DFT results

Formula; Symmetry; Case; Theory; Remark; Result
AgBSe2; P-1; hole carriers; HSE06 + spin-orbit coupling; -; "S at carrier concentration 1e+18 cm⁻³ and T = 900 K 677 μV/K; S at carrier concentration 1e+19 cm⁻³ and T = 900 K 480 μV/K; S at carrier concentration 1e+20 cm⁻³ and T = 900 K 285 μV/K; S at carrier concentration 1e+21 cm⁻³ and T = 900 K 114 μV/K"
SrCaGa4O8; Imm2; electrons as charge carriers; HSE06 + spin-orbit coupling; -; "S at carrier concentration 1e+18 cm⁻³ and T = 900 K -509 μV/K; S at carrier concentration 1e+19 cm⁻³ and T = 900 K -313 μV/K; S at carrier concentration 1e+20 cm⁻³ and T = 900 K -136 μV/K"
Ag3GeF7; Cm; hole carriers; HSE06 + spin-orbit coupling; The holes are so heavy that they may hop rather than move in bands, which the calculation assumes; "S at carrier concentration 1e+18 cm⁻³ and T = 900 K 813 μV/K; S at carrier concentration 1e+19 cm⁻³ and T = 900 K 614 μV/K; S at carrier concentration 1e+20 cm⁻³ and T = 900 K 416 μV/K; S at carrier concentration 1e+21 cm⁻³ and T = 900 K 214 μV/K"
SrP2O6; P21/c; electrons; r2SCAN + spin-orbit coupling; -; "S at carrier concentration 1e+18 cm⁻³ and T = 900 K -553 μV/K; S at carrier concentration 1e+19 cm⁻³ and T = 900 K -356 μV/K; S at carrier concentration 1e+20 cm⁻³ and T = 900 K -173 μV/K"
Sr2MgMoO6; I4/m; electrons; HSE06 + spin-orbit coupling; -; "S at carrier concentration 1e+18 cm⁻³ and T = 900 K -786 μV/K; S at carrier concentration 1e+19 cm⁻³ and T = 900 K -588 μV/K; S at carrier concentration 1e+20 cm⁻³ and T = 900 K -390 μV/K; S at carrier concentration 1e+21 cm⁻³ and T = 900 K -200 μV/K"
As2Se3; R-3m; electrons; HSE06 + spin-orbit coupling; -; "S at carrier concentration 1e+18 cm⁻³ and T = 900 K -340 μV/K; S at carrier concentration 1e+19 cm⁻³ and T = 900 K -379 μV/K; S at carrier concentration 1e+20 cm⁻³ and T = 900 K -220 μV/K; S at carrier concentration 1e+21 cm⁻³ and T = 900 K -116 μV/K"
AgInW2O8; P2/c; hole carriers; r2SCAN + spin-orbit coupling; The holes are so heavy that they may hop rather than move in bands, which the calculation assumes; "S at carrier concentration 1e+18 cm⁻³ and T = 900 K 864 μV/K; S at carrier concentration 1e+19 cm⁻³ and T = 900 K 666 μV/K; S at carrier concentration 1e+20 cm⁻³ and T = 900 K 467 μV/K; S at carrier concentration 1e+21 cm⁻³ and T = 900 K 268 μV/K"
Mg3WN4; Pmn21; holes; HSE06 + spin-orbit coupling; -; "S at carrier concentration 1e+18 cm⁻³ and T = 900 K 844 μV/K; S at carrier concentration 1e+19 cm⁻³ and T = 900 K 646 μV/K; S at carrier concentration 1e+20 cm⁻³ and T = 900 K 448 μV/K; S at carrier concentration 1e+21 cm⁻³ and T = 900 K 254 μV/K"
YTa3O9; P21/m; hole carriers; HSE06 + spin-orbit coupling; -; "S at carrier concentration 1e+18 cm⁻³ and T = 900 K 838 μV/K; S at carrier concentration 1e+19 cm⁻³ and T = 900 K 639 μV/K; S at carrier concentration 1e+20 cm⁻³ and T = 900 K 441 μV/K; S at carrier concentration 1e+21 cm⁻³ and T = 900 K 243 μV/K"
kesterite Cu2ZnSnS4; -; electrons as charge carriers; r2SCAN + spin-orbit coupling; The undoped crystal's own electrons and holes change the coefficient by 10 μV/K or more up to 10¹⁸ per cm³ at 600 K and up to 10¹⁹ at 900 K, and the second set's often at heavier doping and lower temperature too. Those values hang on the gap, and on giving electrons and holes the same relaxation time. r2SCAN usually makes a gap too narrow. HSE06 gives these bands a gap of 1.32 eV; "S at carrier concentration 1e+18 cm⁻³ and T = 900 K -197 μV/K; S at carrier concentration 1e+19 cm⁻³ and T = 900 K -224 μV/K; S at carrier concentration 1e+20 cm⁻³ and T = 900 K -137 μV/K"
hexagonal SrNiO3; P63/mmc; electrons; r2SCAN+U + spin-orbit coupling; -; "S at carrier concentration 1e+18 cm⁻³ and T = 900 K -832 μV/K; S at carrier concentration 1e+19 cm⁻³ and T = 900 K -634 μV/K; S at carrier concentration 1e+20 cm⁻³ and T = 900 K -436 μV/K; S at carrier concentration 1e+21 cm⁻³ and T = 900 K -240 μV/K"
Y2MoSiO8; I-4; holes; HSE06 + spin-orbit coupling; The holes are so heavy that they may hop rather than move in bands, which the calculation assumes; "S at carrier concentration 1e+18 cm⁻³ and T = 900 K 889 μV/K; S at carrier concentration 1e+19 cm⁻³ and T = 900 K 690 μV/K; S at carrier concentration 1e+20 cm⁻³ and T = 900 K 492 μV/K; S at carrier concentration 1e+21 cm⁻³ and T = 900 K 293 μV/K"
Sr2Pd3O8; R-3m; hole carriers; HSE06 + spin-orbit coupling; -; "S at carrier concentration 1e+18 cm⁻³ and T = 900 K 784 μV/K; S at carrier concentration 1e+19 cm⁻³ and T = 900 K 585 μV/K; S at carrier concentration 1e+20 cm⁻³ and T = 900 K 388 μV/K; S at carrier concentration 1e+21 cm⁻³ and T = 900 K 198 μV/K"
LiSr3NbO6; R-3c; electrons as charge carriers; HSE06 + spin-orbit coupling; -; "S at carrier concentration 1e+18 cm⁻³ and T = 900 K -774 μV/K; S at carrier concentration 1e+19 cm⁻³ and T = 900 K -575 μV/K; S at carrier concentration 1e+20 cm⁻³ and T = 900 K -377 μV/K; S at carrier concentration 1e+21 cm⁻³ and T = 900 K -178 μV/K"
InGa4Sb5; R3m; electrons; HSE06 + spin-orbit coupling; -; "S at carrier concentration 1e+18 cm⁻³ and T = 900 K -229 μV/K; S at carrier concentration 1e+19 cm⁻³ and T = 900 K -244 μV/K; S at carrier concentration 1e+20 cm⁻³ and T = 900 K -161 μV/K"
Li2IrGa; F-43m; electrons as charge carriers; HSE06 + spin-orbit coupling; -; "S at carrier concentration 1e+18 cm⁻³ and T = 900 K -10 μV/K; S at carrier concentration 1e+19 cm⁻³ and T = 900 K -10 μV/K; S at carrier concentration 1e+20 cm⁻³ and T = 900 K -10 μV/K; S at carrier concentration 1e+21 cm⁻³ and T = 900 K -9 μV/K"
Ag3Rh(PO4)2; C2/m; hole carriers; r2SCAN + spin-orbit coupling; -; "S at carrier concentration 1e+18 cm⁻³ and T = 900 K 794 μV/K; S at carrier concentration 1e+19 cm⁻³ and T = 900 K 598 μV/K; S at carrier concentration 1e+20 cm⁻³ and T = 900 K 400 μV/K; S at carrier concentration 1e+21 cm⁻³ and T = 900 K 205 μV/K"
K4GeO4; P-1; electrons as charge carriers; r2SCAN + spin-orbit coupling; -; "S at carrier concentration 1e+18 cm⁻³ and T = 900 K -538 μV/K; S at carrier concentration 1e+19 cm⁻³ and T = 900 K -342 μV/K; S at carrier concentration 1e+20 cm⁻³ and T = 900 K -159 μV/K"
WZ AlAs; -; electrons as charge carriers; HSE06 + spin-orbit coupling; -; "S at carrier concentration 1e+18 cm⁻³ and T = 900 K -724 μV/K; S at carrier concentration 1e+19 cm⁻³ and T = 900 K -526 μV/K; S at carrier concentration 1e+20 cm⁻³ and T = 900 K -329 μV/K; S at carrier concentration 1e+21 cm⁻³ and T = 900 K -145 μV/K"
Na3BiO(OH)4·2H2O; P-1; electrons as charge carriers; r2SCAN + spin-orbit coupling; -; "S at carrier concentration 1e+18 cm⁻³ and T = 900 K -715 μV/K; S at carrier concentration 1e+19 cm⁻³ and T = 900 K -516 μV/K; S at carrier concentration 1e+20 cm⁻³ and T = 900 K -318 μV/K; S at carrier concentration 1e+21 cm⁻³ and T = 900 K -114 μV/K"
RuAl2; Fddd; holes; HSE06 + spin-orbit coupling; -; "S at carrier concentration 1e+18 cm⁻³ and T = 900 K 252 μV/K; S at carrier concentration 1e+19 cm⁻³ and T = 900 K 257 μV/K; S at carrier concentration 1e+20 cm⁻³ and T = 900 K 110 μV/K"
UO2(SeO3); P21/m; holes; r2SCAN + spin-orbit coupling; -; "S at carrier concentration 1e+18 cm⁻³ and T = 900 K 782 μV/K; S at carrier concentration 1e+19 cm⁻³ and T = 900 K 584 μV/K; S at carrier concentration 1e+20 cm⁻³ and T = 900 K 386 μV/K; S at carrier concentration 1e+21 cm⁻³ and T = 900 K 194 μV/K"
rock-salt InN; Fm-3m; holes; r2SCAN + spin-orbit coupling; The undoped crystal's own electrons and holes change the coefficient by 10 μV/K or more up to 10¹⁹ per cm³ at 600 K and up to 10²⁰ at 900 K, and the second set's often at heavier doping and lower temperature too. Those values, of which some even have their sign reversed, hang on the gap, and on giving electrons and holes the same relaxation time. r2SCAN usually makes a gap too narrow. HSE06 gives these bands a gap of 0.96 eV; "S at carrier concentration 1e+18 cm⁻³ and T = 900 K -33 μV/K; S at carrier concentration 1e+19 cm⁻³ and T = 900 K 144 μV/K; S at carrier concentration 1e+20 cm⁻³ and T = 900 K 444 μV/K; S at carrier concentration 1e+21 cm⁻³ and T = 900 K 269 μV/K"
GaSi3C3N; Pm; holes; r2SCAN + spin-orbit coupling; -; "S at carrier concentration 1e+18 cm⁻³ and T = 900 K 698 μV/K; S at carrier concentration 1e+19 cm⁻³ and T = 900 K 501 μV/K; S at carrier concentration 1e+20 cm⁻³ and T = 900 K 310 μV/K; S at carrier concentration 1e+21 cm⁻³ and T = 900 K 155 μV/K"
CuAlGeSe4; I-4; electrons as charge carriers; r2SCAN + spin-orbit coupling; -; "S at carrier concentration 1e+18 cm⁻³ and T = 900 K -654 μV/K; S at carrier concentration 1e+19 cm⁻³ and T = 900 K -462 μV/K; S at carrier concentration 1e+20 cm⁻³ and T = 900 K -271 μV/K; S at carrier concentration 1e+21 cm⁻³ and T = 900 K -113 μV/K"
Sr6YGa(BO3)6; R-3; electrons as charge carriers; r2SCAN + spin-orbit coupling; -; "S at carrier concentration 1e+18 cm⁻³ and T = 900 K -558 μV/K; S at carrier concentration 1e+19 cm⁻³ and T = 900 K -361 μV/K; S at carrier concentration 1e+20 cm⁻³ and T = 900 K -175 μV/K"
Ag3AsO4; P-43n; electrons as charge carriers; HSE06 + spin-orbit coupling; -; "S at carrier concentration 1e+18 cm⁻³ and T = 900 K -490 μV/K; S at carrier concentration 1e+19 cm⁻³ and T = 900 K -296 μV/K; S at carrier concentration 1e+20 cm⁻³ and T = 900 K -124 μV/K"
SmRh3C; Pm-3m; electrons; hybrid DFT (HSE06); -; "S at carrier concentration 1e+18 cm⁻³ and T = 900 K -9 μV/K; S at carrier concentration 1e+19 cm⁻³ and T = 900 K -9 μV/K; S at carrier concentration 1e+20 cm⁻³ and T = 900 K -11 μV/K; S at carrier concentration 1e+21 cm⁻³ and T = 900 K -18 μV/K"
Sc2GeSe4; Fd-3m; electrons as charge carriers; r2SCAN + spin-orbit coupling; The undoped crystal's own electrons and holes change the coefficient by 10 μV/K or more up to 10¹⁸ per cm³ at 600 K and up to 10¹⁹ at 900 K, and the second set's often at heavier doping and lower temperature too. Those values, of which some even have their sign reversed, hang on the gap, and on giving electrons and holes the same relaxation time. r2SCAN usually makes a gap too narrow. HSE06 gives these bands a gap of 1.19 eV; "S at carrier concentration 1e+18 cm⁻³ and T = 900 K 62 μV/K; S at carrier concentration 1e+19 cm⁻³ and T = 900 K -395 μV/K; S at carrier concentration 1e+20 cm⁻³ and T = 900 K -368 μV/K; S at carrier concentration 1e+21 cm⁻³ and T = 900 K -179 μV/K"
Ba2Cu2O3; C2/m; hole carriers; HSE06 + spin-orbit coupling; -; "S at carrier concentration 1e+18 cm⁻³ and T = 900 K 874 μV/K; S at carrier concentration 1e+19 cm⁻³ and T = 900 K 676 μV/K; S at carrier concentration 1e+20 cm⁻³ and T = 900 K 478 μV/K; S at carrier concentration 1e+21 cm⁻³ and T = 900 K 279 μV/K"
CaZnO2; P3121; hole carriers; r2SCAN + spin-orbit coupling; The holes are so heavy that they may hop rather than move in bands, which the calculation assumes; "S at carrier concentration 1e+18 cm⁻³ and T = 900 K 888 μV/K; S at carrier concentration 1e+19 cm⁻³ and T = 900 K 690 μV/K; S at carrier concentration 1e+20 cm⁻³ and T = 900 K 491 μV/K; S at carrier concentration 1e+21 cm⁻³ and T = 900 K 293 μV/K"
Sc2TeSe2; Immm; electrons as charge carriers; r2SCAN + spin-orbit coupling; The undoped crystal's own electrons and holes change the coefficient by 10 μV/K or more up to 10¹⁹ per cm³ at 900 K, and the second set's often at heavier doping and lower temperature too. Those values hang on the gap, and on giving electrons and holes the same relaxation time. r2SCAN usually makes a gap too narrow. HSE06 gives these bands a gap of 1.16 eV; "S at carrier concentration 1e+18 cm⁻³ and T = 900 K -285 μV/K; S at carrier concentration 1e+19 cm⁻³ and T = 900 K -495 μV/K; S at carrier concentration 1e+20 cm⁻³ and T = 900 K -310 μV/K; S at carrier concentration 1e+21 cm⁻³ and T = 900 K -136 μV/K"